DFT results

Q: What does r2SCAN give for NH4AlBP2O8(OH) (space group P21/c)?
A: The bulk modulus B is 54 GPa.

Q: What does r2SCAN give for CrMnRhSi (space group F-43m)?
A: The free-carrier plasma energy without interband screening is 1.34 eV, the lowest plasmon frequency is 19.53 eV, the solar absorptance at zero transmittance is 51 %, the visible light transmittance of a 10 nm film is 23 % and the ⟨ε2^inter⟩ (800–2500 nm) is 19.

Task: estimate the r2SCAN result for Ni5Cu2Sb (space group I4/mmm).
Answer: electric field gradient Vzz at Cu 0.78 ×10²¹ V/m², (Vxx − Vyy)/Vzz at the Cu site 0.00, magnitude of CQ(Cu) 4.14 MHz, highest NQR transition frequency for Cu 2.07 MHz, electric field gradient Vzz at Sb -1.45 ×10²¹ V/m² and (Vxx − Vyy)/Vzz at the Sb site 0.00

Q: What does r2SCAN give for LaYIn2 (space group Pmmm)?
A: The DOS(EF) is 0.54 per eV per atom.

Task: estimate the r2SCAN+rVV10 result for AgCuSn2Te4 (space group Fmm2).
Answer: elastic stiffness C44 19.6 GPa, elastic stiffness C55 16.3 GPa and elastic stiffness C66 13.8 GPa

Q: What does r2SCAN give for BaAu2Al (space group Pnma)?
A: The density of states at the Fermi level with spin-orbit coupling is 0.43 per eV per atom.

Task: estimate the r2SCAN+U result for CeEu2TaO6 (space group P21/c).
Answer: electron density-of-states effective mass 1.1 mₑ, conduction band effective density of states Nc at 300 K 3.1e+19 cm^-3, gap to the next-higher conduction band in the same spin channel 0.03 eV, energy offset to the CBM of the other spin channel 0.01 eV, m*_DOS,h 31 mₑ and effective density of states for holes at T = 300 K 4.4e+21 cm^-3

Q: What does r2SCAN give for ordered Sc3Ga0.5Al0.5 (space group P4/mmm)?
A: The magnitude of CQ(Al) is 0.325 MHz and the highest NQR transition frequency for Al is 0.097 MHz.